Simulation summary

- LiNbO3-type ZnTiO3 (R3c), As substituting for O, 1 in 24: PBEsol net spin moment of the cell 1 μB, largest spin moment on one atom 0.292 μB
- tetragonal scandium gallium nitride Sc6GaN7 (I4/mmm), N-site C (C_N) (site 1 of 4), 14.3% C substitution: LDA (remark: doubtful) net spin moment of the cell 0.101 μB, largest spin moment on one atom 0.034 μB